{"compound": "Fe3Ta", "space_group": "Fm-3m, No. 225", "method": "DFT-r2SCAN", "lightness in the CIE L*a*b* color space": 79, "color coordinate a*": 0.00, "color parameter b*": 5, "CIELAB chroma C*": 5}
{"compound": "Ba2CuAu3As4", "space_group": "P-4m2", "method": "DFT-r2SCAN", "lightness in the CIE L*a*b* color space": 70, "color coordinate a*": 1, "color parameter b*": 0.00, "CIELAB chroma C*": 1}
{"compound": "PtCu2", "space_group": "C2/m", "method": "DFT-r2SCAN", "lightness in the CIE L*a*b* color space": 83, "color coordinate a*": 0.00, "color parameter b*": 5, "CIELAB chroma C*": 5}
{"compound": "Pt5Pd5Ca2", "space_group": "Pmmm, No. 47", "method": "DFT-r2SCAN", "lightness in the CIE L*a*b* color space": 84, "color coordinate a*": 1, "color parameter b*": 2, "CIELAB chroma C*": 3}
{"compound": "LaIrZnGe2", "space_group": "I-4m2", "method": "DFT-r2SCAN", "lightness in the CIE L*a*b* color space": 76, "color coordinate a*": 0.00, "color parameter b*": 1, "CIELAB chroma C*": 1}
{"compound": "La2Rh2AuSi3", "space_group": "Amm2", "method": "DFT-r2SCAN", "lightness in the CIE L*a*b* color space": 72, "color coordinate a*": 1, "color parameter b*": 2, "CIELAB chroma C*": 2}
{"compound": "Sr2MgAg3As4", "space_group": "P-4m2", "method": "DFT-r2SCAN", "lightness in the CIE L*a*b* color space": 66, "color coordinate a*": -4, "color parameter b*": -2, "CIELAB chroma C*": 5}
{"compound": "TmNiB4", "space_group": "Pbam", "method": "DFT-r2SCAN", "lightness in the CIE L*a*b* color space": 68, "color coordinate a*": 4, "color parameter b*": 1, "CIELAB chroma C*": 4}
{"compound": "GaIr2La2", "space_group": "Immm, No. 71", "method": "DFT-r2SCAN", "lightness in the CIE L*a*b* color space": 73, "color coordinate a*": 3, "color parameter b*": -3, "CIELAB chroma C*": 5}
{"compound": "TaY2La3N6", "space_group": "C2/m, No. 12", "method": "DFT-r2SCAN", "lightness in the CIE L*a*b* color space": 52, "color coordinate a*": -9, "color parameter b*": -7, "CIELAB chroma C*": 11}
{"compound": "A15 SnMo3", "method": "DFT-r2SCAN", "lightness in the CIE L*a*b* color space": 82, "color coordinate a*": -3, "color parameter b*": 1, "CIELAB chroma C*": 3}
{"compound": "Pd5Mg2GeSi2", "space_group": "P4/mbm, No. 127", "method": "DFT-r2SCAN", "lightness in the CIE L*a*b* color space": 81, "color coordinate a*": -1, "color parameter b*": 12, "CIELAB chroma C*": 12}
{"compound": "ZnNi2Cr", "space_group": "P4/mmm, No. 123", "method": "DFT-r2SCAN", "lightness in the CIE L*a*b* color space": 85, "color coordinate a*": 3, "color parameter b*": 3, "CIELAB chroma C*": 4}
{"compound": "Ba2Rh3PtSn4", "space_group": "P-4m2", "method": "DFT-r2SCAN", "lightness in the CIE L*a*b* color space": 77, "color coordinate a*": 1, "color parameter b*": 10, "CIELAB chroma C*": 10}
{"compound": "LaSrSeS", "space_group": "R3m, No. 160", "method": "r2SCAN+rVV10", "lightness in the CIE L*a*b* color space": 42, "color coordinate a*": 5, "color parameter b*": 11, "CIELAB chroma C*": 12}
{"compound": "SnNi5Si", "space_group": "P4/mmm, No. 123", "method": "DFT-r2SCAN", "lightness in the CIE L*a*b* color space": 81, "color coordinate a*": 2, "color parameter b*": 8, "CIELAB chroma C*": 8}
{"compound": "Ga4Au2PtCa", "space_group": "R-3m, No. 166", "method": "DFT-r2SCAN", "lightness in the CIE L*a*b* color space": 88, "color coordinate a*": -1, "color parameter b*": 3, "CIELAB chroma C*": 3}
{"compound": "GaNi4Ca2As3", "space_group": "P-4m2, No. 115", "method": "DFT-r2SCAN", "lightness in the CIE L*a*b* color space": 76, "color coordinate a*": -2, "color parameter b*": 17, "CIELAB chroma C*": 17}
{"compound": "RhZn3", "space_group": "Pmmn", "method": "DFT-r2SCAN", "lightness in the CIE L*a*b* color space": 79, "color coordinate a*": -1, "color parameter b*": 4, "CIELAB chroma C*": 5}
{"compound": "Ho5Si3C", "space_group": "P63/mcm, No. 193", "method": "DFT-r2SCAN", "lightness in the CIE L*a*b* color space": 73, "color coordinate a*": -7, "color parameter b*": 2, "CIELAB chroma C*": 7}
{"compound": "Ir2Lu3Ge3", "space_group": "Cmcm, No. 63", "method": "DFT-r2SCAN", "lightness in the CIE L*a*b* color space": 71, "color coordinate a*": 6, "color parameter b*": 1, "CIELAB chroma C*": 6}
{"compound": "Zn5Cu5Hf2", "space_group": "Pmmm, No. 47", "method": "DFT-r2SCAN", "lightness in the CIE L*a*b* color space": 81, "color coordinate a*": 0.00, "color parameter b*": 13, "CIELAB chroma C*": 13}
{"compound": "Ti4Cu3O12", "space_group": "Im-3, No. 204", "method": "DFT-r2SCAN", "lightness in the CIE L*a*b* color space": 59, "color coordinate a*": 2, "color parameter b*": 6, "CIELAB chroma C*": 6}
{"compound": "Zn3Mg2Ba2", "space_group": "C2/m, No. 12", "method": "DFT-r2SCAN", "lightness in the CIE L*a*b* color space": 84, "color coordinate a*": -2, "color parameter b*": 1, "CIELAB chroma C*": 2}
{"compound": "GaAu2La", "space_group": "P63/mmc, No. 194", "method": "DFT-r2SCAN", "lightness in the CIE L*a*b* color space": 74, "color coordinate a*": 2, "color parameter b*": 5, "CIELAB chroma C*": 6}
{"compound": "Sn2NbTi3N2", "space_group": "P3m1, No. 156", "method": "DFT-r2SCAN", "lightness in the CIE L*a*b* color space": 76, "color coordinate a*": 2, "color parameter b*": 1, "CIELAB chroma C*": 2}
{"compound": "GaZn5Sc2", "space_group": "Cmcm, No. 63", "method": "DFT-r2SCAN", "lightness in the CIE L*a*b* color space": 77, "color coordinate a*": 4, "color parameter b*": 9, "CIELAB chroma C*": 10}
{"compound": "Al12ZnY4", "space_group": "Im-3m, No. 229", "method": "DFT-r2SCAN", "lightness in the CIE L*a*b* color space": 85, "color coordinate a*": -1, "color parameter b*": 0.00, "CIELAB chroma C*": 1}
{"compound": "AuAgPd2", "space_group": "R3m, No. 160", "method": "DFT-r2SCAN", "lightness in the CIE L*a*b* color space": 84, "color coordinate a*": 1, "color parameter b*": 6, "CIELAB chroma C*": 6}
{"compound": "Ga4Rh2Ca3", "space_group": "C2/m, No. 12", "method": "DFT-r2SCAN", "lightness in the CIE L*a*b* color space": 80, "color coordinate a*": -1, "color parameter b*": 6, "CIELAB chroma C*": 6}
{"compound": "Sn4PdRh2", "space_group": "C2/m, No. 12", "method": "DFT-r2SCAN", "lightness in the CIE L*a*b* color space": 78, "color coordinate a*": 3, "color parameter b*": 4, "CIELAB chroma C*": 4}
{"compound": "FeCoZnGe", "space_group": "I-4m2", "method": "DFT-r2SCAN", "lightness in the CIE L*a*b* color space": 76, "color coordinate a*": 1, "color parameter b*": 4, "CIELAB chroma C*": 4}